Computed values

EAM (force field) predicts that the W-Co-Al compound W$_{2}$CoAl$_{3}$ in R$\bar{3}$m (remark: doubtful: it relaxed to a cell whose proportions differ from the given one's by over 8%) has a lowest optical phonon frequency at Γ (imaginary shown as negative) of 70.37 1/cm.
DFT (PBEsol) predicts that Mn2Ga3 in P-3m1 (-1.2% biaxial strain in the (0001) plane) has a DOS within ~0.2 eV of E$_{F}$ of 0.643 states/eV per atom, a spin polarization near the Fermi level of 29.06 %, a highest spin moment of any atom of 1.647 μ_B, a MAE per atom (> 0 for easy axis) of 0.026 meV atom⁻¹, a MAE density (easy axis if positive) of 0.300 MJ/m³ and an orbital moment of the most magnetic element of 0.020 μ_B.
DFT (PBEsol) predicts that SrAuCuGe$_{2}$ (strontium gold copper germanide) in I$\bar{4}$m2 has an enthalpy of formation of -0.47 eV per atom.
SevenNet-0 (machine-learned potential) predicts that the Ni-Ag-Au compound Ni$_{8}$AgAu in P2/m has a mean atomic volume of 12.4 Å³/atom.
HISS predicts that C$_{8}$H$_{10}$N$_{2}$ in P2$_{1}$/c has a theoretical E$_{g}$^dir of 8.473 eV and a hole eff. mass (directional harmonic avg.) of 1.558 m0.
DFT (PBEsol) predicts that NaGdO2 in R-3m has a magnetization M of 1.75 Bohr magnetons per atom.
DFT (r2SCAN) gives MgCd4S3Se2 in R3m a hole eff. mass (directional harmonic avg.) of 0.398 m0, a Voigt–Reuss–Hill shear modulus of 16.79 GPa, an E$_{Hill}$ of 45.80 GPa, a C$_{11}$ of 83.49 GPa and a C$_{12}$ of 44.14 GPa.
N12 gives Cu3Co in Immm (remark: doubtful: it includes the strain energy of another functional's geometry) an enthalpy of formation of 0.18 eV per atom.
DFT (r2SCAN) gives CdHgS2 in P4/mmm an elastic-constant Debye temperature T$_{D}$ of 229.9 K.
PET-OMat-S (machine-learned potential) predicts that Hf$_{2}$ZrVN$_{4}$ (hafnium zirconium vanadium nitride) in Pmmm (remark: without LO-TO splitting) has a highest Γ-point phonon frequency of 560 1/cm.
hybrid DFT (HSE06) gives In$_{4}$NAs$_{2}$Sb in R3m a theoretical VBM–CBM gap of 0.00 eV.
TASK predicts that the Pu-In compound PuIn$_{2}$ in Cmmm (under biaxial strain of +2.25% in the (100) plane) (remark: not the ground state) has a magnetization M of 0.00 Bohr magnetons per atom.